First-principles data

At the rev-vdW-DF2 level, CH3/Mo(321) (1.11 nm² cell) (remark: the surface itself rearranges) shows a mean adsorption energy per adsorbate at 12.6 per nm² (negative values mean binding) of -1.89 eV and a mean adsorption energy per adsorbate at 13.5 per nm² (negative values mean binding) of -1.78 eV.

According to RPBE//rev-vdW-DF2, an adlayer of NO on Ru(0001) (1.02 nm² cell) (remark: lies above a mixture of thinner and denser layers in rev-vdW-DF2) has a mean adsorption energy per adsorbate at 5.9 per nm² (negative values mean binding) of -1.98 eV.

At the r²SCAN+rVV10//rev-vdW-DF2 level, an adsorbed layer of 1,3-C6H8 on Rh(211) (1.78 nm² cell, chd: 1,3-cyclohexadiene) (remark: not checked against measurements; lies above a mixture of thinner and denser layers in rev-vdW-DF2; the slab's lower magnetic state isn't used) shows a mean adsorption energy per adsorbate at 2.8 per nm² (negative values mean binding) of -2.62 eV.

According to r²SCAN+rVV10//rev-vdW-DF2, C2H4/Ir(111) (1.03 nm² cell) has a mean adsorption energy per adsorbate at 6.8 per nm² (negative values mean binding) of -1.27 eV.

According to rev-vdW-DF2, the CH3 adsorbate layer on the Si termination of hexagonal MoSi2(10-11) (1.07 nm² cell) (remark: not checked against measurements; the surface itself rearranges; at best metastable in rev-vdW-DF2) has a mean adsorption energy per adsorbate at 12.2 per nm² (negative values mean binding) of -1.79 eV.

At the RPBE//rev-vdW-DF2 level, an adlayer of PF3 on Co/Si-terminated CoSi2(110) (1.21 nm² cell) (remark: not checked against measurements; at best metastable in rev-vdW-DF2; a forced packing, past saturation) shows a mean adsorption energy per adsorbate at 6.6 per nm² (negative values mean binding) of 0.30 eV.